{"formula": "CdZn3Se4", "sg": "Pm", "xc": "HSE06", "remark": "doubtful: it includes the strain energy of another functional's geometry", "enthalpy of formation [eV/atom]": -0.8}
{"formula": "DyHBr2", "sg": "P63/mmc", "xc": "rVV10", "enthalpy of formation [eV/atom]": -1.7}
{"formula": "Na2LiO9", "sg": "Imm2", "xc": "PBEsol", "enthalpy of formation [eV/atom]": -0.6}
{"formula": "TiHf3B4", "sg": "Pmm2", "xc": "PBEsol", "enthalpy of formation [eV/atom]": -0.8}
{"formula": "YAuSSe", "sg": "Cmm2", "xc": "HSE06", "enthalpy of formation [eV/atom]": -1.4}
{"formula": "Li3MoSe3F3", "sg": "R3", "xc": "r²SCAN", "enthalpy of formation [eV/atom]": -1.7}
{"formula": "TiNb2Sn", "sg": "P42/mmc", "xc": "HSE06", "enthalpy of formation [eV/atom]": -0.3}
{"formula": "BaSnS3", "sg": "C2/m", "xc": "PBEsol", "enthalpy of formation [eV/atom]": -1.1}